At the DFT (r2SCAN) level, the Ag5Te2Se (010) surface (No. 15) (13.4 Å film) shows a surface energy of 0.23 J/m².

According to hybrid DFT (HSE06), a neutral V vacancy in CrV2WN4 (P-6m2) (32-atom cell) (remark: doubtful) has a net spin moment of the cell of 0.222 μB and a largest spin moment on one atom of 2.473 μB.

According to r²SCAN+D3(BJ), Zr substituting for Sn in SnGe3O8 (P2/m) (1 in 4) has a theoretical widest gap near the Fermi level of 2.366 eV and a theoretical gap between filled and empty levels of 2.366 eV.

At the DFT-PBEsol level, neutral V_I in Ba2CN2BrI (No. 8) (28-atom cell) shows a net spin moment of the cell of 1 μB and a largest spin moment on one atom of 0.027 μB.

At the DFT-PBEsol level, the LaIrSb (10-10) surface (No. 189) (6.5 Å film) shows a surface energy of 1.04 J/m².

According to r²SCAN+D3(BJ)-ATM, neutral Y_Sn (8-fold site) in La2Y4Sn3O2 (No. 139) (33-atom cell, from the pure elements) has a formation energy of 6.24 eV.

At the SCAN level, the (100) surface plane of Li2ZrO3 (lithium metazirconate) (No. 65) (10.5 Å film) (remark: doubtful: it includes the strain energy of another functional's geometry) shows a surface energy of 1.10 J/m².

According to SevenNet-0 (machine-learned potential), MoW4Al (No. 12) has a transverse speed of sound in a polycrystal of 1.502 km/s and an elastic Debye temperature of 202.3 K.

At the hybrid DFT (HSE06) level, a neutral S-on-Pb antisite (site 1 of 2) in PbSnSSe (Cm) (36-atom cell, from the pure elements) (remark: doubtful: it includes the strain energy of another functional's geometry) shows a formation energy of 2.00 eV.

In experiments on NpAs (Fm-3m), the ordered moment is 2.5 μB (NaCl type, single crystal, for Np, field-induced ferromagnetic state at 50 kOe, neutron diffraction). According to vdW-DF2, NpAs (Fm-3m) has a density of states within about 0.4 eV of the Fermi level of 2.082 states/eV per atom, a spin polarisation near the Fermi level of 86.80 % and a largest spin moment on one atom of 3.647 μB.

At the vdW-DF2 level, the NdCoSb2 (100) surface (No. 129) (4.3 Å film) (remark: doubtful: the cells may be in different spin or electronic states, so their differences needn't come from the stated change) shows a spin polarisation near the Fermi level of 70.87 %.

At the DFT (r2SCAN) level, Fe6PtPdNi2 (P4mm) shows a magnetic moment of 2.01 μB per atom.